clean C54-TiSi2(001), surface Ti atom (bonded to 8 Si, and to Si and Br of the adsorbate; level with the adsorbate-free surface's top heavy atom; one of 2 alike) beside reacted SiBr4 (split into Br2Si (on Si and Ti) and 2 × Br (on Ti)), adsorption density 0.64 nm⁻² / r2SCAN+rVV10 (remark: the thin slab distorts; the surface is metastable, as it has a lower form; other products may be lower) / smallest bonded Ti–Si distance: 2.53 Å / largest bonded Ti–Si distance: 3.00 Å / Ti–Si bond length to the adsorbate: 2.79 Å / Ti–Br bond length to the adsorbate: 2.85 Å
H2(ads) → 2 H(ads) on Ru(0001) covered with 9.8 NH nm⁻², surface cell area 1.02 nm² / r2SCAN+rVV10//rev-vdW-DF2 (remark: the same calculation in rev-vdW-DF2 missed its lab check on clean surfaces' barriers; the layer rearranges into a higher form than its reference, and a lower one may exist; getting through the layer probably has a higher barrier; the top lies below the separated reactants or products) / transition-state energy relative to the adsorbed reactant: -0.06 eV / reverse reaction barrier with respect to separately adsorbed products: 0.41 eV / TS energy vs. gas-phase reactant: -0.18 eV
ZnInGaO4 (space group R3m), interstitial Li, ordered model, charge +1, no free-carrier scattering, 1e20 defects/cm³ / PBEsol (partly with r2SCAN force constants) + T-matrix and Boltzmann transport (remark: the same calculation in r2SCAN missed its lab check on dopants that give free carriers; the defect's scattering is probably a little low; the real, disordered material conducts heat much less well) / ⟨τph-def⁻¹⟩ at 0.5 THz (IFC perturbation only): 0.016 ns⁻¹ / ⟨τph-def⁻¹⟩ at 1 THz (IFC perturbation only): 0.26 ns⁻¹ / ⟨τph-def⁻¹⟩ at 1.5 THz (IFC perturbation only): 1.7 ns⁻¹
Ru(dmbd) adsorbed on Al/Ru-terminated RuAl(110), dmbd: 2,3-dimethylbutadiene / r2SCAN+rVV10//rev-vdW-DF2 (remark: the same calculation in rev-vdW-DF2 missed its lab check; the slab's lower magnetic state isn't used) / E_f [reference phases: Ru(s), CH4(g), H2(g)]: 5.41 eV
hydroxylated anatase TiO2(001), with 4.7 terminal OH per nm², C atom (in C2H6Al; bonded to 3 H and Al; C-Al 1.97 Å) of the adsorbed product of the step O-H* + AlMe3 → O-AlMe2* + CH4, coverage 0.78 per nm² / HSE06 ΔSCF on r2SCAN+rVV10 geometries (remark: not checked against measurements; the real surface's full reconstruction is left out; the product may have lower forms) / C 1s core-level shift with respect to C bound to 3 H and Al in gaseous TMA: -1.07 eV
gas-phase protonolysis TS for Ta(CH3)Cl4 + HCl → TaCl5 + CH4, singlet reaction channel / ωB97X-D3(BJ) / imaginary-mode wavenumber (magnitude): 547 cm-1 / net charge of the first reactant fragment from Hirshfeld population analysis: -0.04 e
Ta at the Σ19 (331)[1-10] symmetric tilt grain boundary in fcc Cu, substituting for Cu, 3.59 solute atoms per nm² / r2SCAN + Landauer transport (remark: this method missed its lab check on pure metals' clean boundaries; may not be converged) / solute-induced increase in specific grain boundary resistance: 0.342 fΩ m² / RA product: 0.596 fΩ m² / R̄: 40.8 % / Landauer conductance per unit area: 0.6848 ×10¹⁵ S/m²
amorphous In-Ga-Zn oxide (In:Ga:Zn = 5:1:3), In atom (bonded to 5 O; 2.84 Å from the defect) at an O vacancy (charge 0; the missing O was bonded to 3 In and 1 Zn; nearest metals Zn at 1.7 Å, In at 2.0 Å, In at 2.2 Å, In at 2.8 Å and Zn at 3.0 Å) / r²SCAN (remark: not checked against measurements; a learned potential made the glass; it may ionize in a larger cell; with the core hole its sign may differ) / initial-state indium 1s core-electron binding energy minus its mean value in the film without defects: 0.17 eV / defect-induced initial-state shift in the In 1s binding energy of the same atom: 0.10 eV